Calculated properties

Compound; System; Functional; Remark; Core-level C 1s binding-energy shift (relative to C bonded to 3 H and Pt in gaseous Pt(MeCp)Me3) [eV]
bare Si(100) slab with p(2×2) dimer buckling; "C atom (bonded to 3 H and Pt; C-Pt 2.10 Å) of intact adsorbed Pt(MeCp)Me3, adsorbed at a surface density of 0.85 × 10¹⁴ per cm²"; PBEsol ΔSCF on r²SCAN+rVV10 geometries; "not checked against measurements; partly dissociated, with a bond stretched by over 18%; at best metastable, as a reacted form is lower; a charge-transfer final state, so the main line may lie higher"; -1.10